{"compound": "trigonal Cd6SSeTe4", "space_group": "#143", "method": "BLYP", "energy of mixing from Cd3SeTe2 and Cd3STe2 in the P31m structure [meV/atom]": -0.412}